PBEsol gives orthorhombic Hf$_{2}$PbBaO$_{6}$ (Pmm2, orthorhombic) (+2.4% uniaxial strain along [001], other dimensions held) an average electron effective mass of 1.01 m0.